the gas-phase dissociation SiHBr3⁻ → SiBr3⁻ + H by ωB97M-V//ωB97X-D3(BJ) (remark: not checked against measurements) -> ΔE_diss(0 K) 1.46 eV
the gas-phase dissociation Si(NHtBu)2⁺ → Si(NHtBu) + NHtBu⁺ (rearranged) by ωB97M-V//ωB97X-D3(BJ) (remark: not checked against measurements) -> ΔE_diss(0 K) 1.50 eV
HfF2Cl⁻(g) → HfFCl(g) + F⁻(g) by ωB97M-V//ωB97X-D3(BJ) (remark: not checked against measurements) -> ΔE_diss(0 K) 4.63 eV
gas-phase dissociation CrO2Me2⁺ (rearranged) → Cr(O)Me2⁺ + O by ωB97M-V//ωB97X-D3(BJ) (remark: not checked against measurements; unsure, as CCSD(T) disagrees; the double hybrid and the other functionals disagree) -> ΔE_diss(0 K) 5.21 eV
gas-phase dissociation P(OMe)⁻ → P + OCH3⁻ by ωB97M-V//ωB97X-D3(BJ) (remark: not checked against measurements) -> ΔE_diss(0 K) 2.55 eV
the gas-phase dissociation SnMe3(OMe)⁻ → SnMe3 + OCH3⁻ by ωB97M-V//ωB97X-D3(BJ) (remark: not checked against measurements; the ion is at best metastable) -> ΔE_diss(0 K) 1.66 eV
Sb(CF3)Cl2⁻(g) → Sb(CF3)Cl(g) + Cl⁻(g) by ωB97M-V//ωB97X-D3(BJ) (remark: not checked against measurements) -> ΔE_diss(0 K) 1.75 eV
the gas-phase dissociation tBuBr⁺ (in loosely held pieces) → CH3CBr(CH2)CH3⁺ (rearranged) + H, parent molecule: tert-butyl bromide by ωB97M-V//ωB97X-D3(BJ) (remark: not checked against measurements) -> ΔE_diss(0 K) 1.68 eV
gas-phase dissociation InMe(NH2)2⁺ → In(NH2)2 + CH3⁺ by ωB97M-V//ωB97X-D3(BJ) (remark: not checked against measurements; a structure keeps a stray imaginary mode) -> ΔE_diss(0 K) 4.34 eV
the gas-phase dissociation TiCl(NH2)⁺ → Ti(NH2)⁺ + Cl by ωB97M-V//ωB97X-D3(BJ) (remark: not checked against measurements) -> ΔE_diss(0 K) 4.07 eV
gas-phase dissociation CH2NH2⁺ → CH2=NH⁺ + H, parent molecule: aminomethyl radical by ωB97M-V//ωB97X-D3(BJ) (remark: not checked against measurements) -> ΔE_diss(0 K) 5.19 eV
Ni(PH3)⁺ → Ni⁺ + PH3 (gas phase) by ωB97M-V//ωB97X-D3(BJ) (remark: not checked against measurements; unsure, as CCSD(T) disagrees) -> ΔE_diss(0 K) 2.34 eV
gas-phase dissociation ZnMe(OiPr)⁻ → Zn(OiPr) + CH3⁻ by ωB97M-V//ωB97X-D3(BJ) (remark: not checked against measurements; the ion is at best metastable) -> ΔE_diss(0 K) 2.99 eV
the gas-phase dissociation InOBr⁺ (rearranged) → InO⁺ (as loosely held pieces) + Br by ωB97M-V//ωB97X-D3(BJ) (remark: not checked against measurements) -> ΔE_diss(0 K) 2.90 eV
gas-phase dissociation Sn(iPr)(NMe2)2⁺ → Sn(iPr)(NMe2)⁺ + NMe2 by ωB97M-V//ωB97X-D3(BJ) (remark: not checked against measurements) -> ΔE_diss(0 K) 2.37 eV
dissociation of isolated PbS⁻ to the Pb⁻ + S limit by ωB97M-V//ωB97X-D3(BJ) (remark: not checked against measurements) -> ΔE_diss(0 K) 4.44 eV